Calculated properties

Calculations on monoclinic Ba2BiCmO6 (P2_1/c, monoclinic) with DFT-r2SCAN yield a net moment of 0.00 μB per formula unit.
With r2SCAN+rVV10, we obtain for orthorhombic CmPoCl (Pnma, orthorhombic) a net moment of 0.00 μB per formula unit.